Calculated properties

Task: estimate the LAK on r²SCAN geometries result for a Zn atom (bonded to 4 O; 3.89 Å from the defect) at an O vacancy holding one H (charge -1; as H on metal; the missing O was bonded to 1 Ga and 3 Zn; nearest metals Zn at 1.8 Å, Zn at 1.9 Å, Zn at 2.0 Å, Ga at 3.0 Å and In at 3.3 Å) in amorphous InGaZnO4 (a-InGaZnO4) (remark: such values missed their lab check; a learned potential made the glass; it may ionize in a larger cell; metals trap two of the electrons, and in HSE06 such forms are almost never as stable as charge +1; the sign means little, as η is near 1).
Answer: ⁶⁷Zn quadrupole coupling C_Q (eQV_zz/h) 12.0 MHz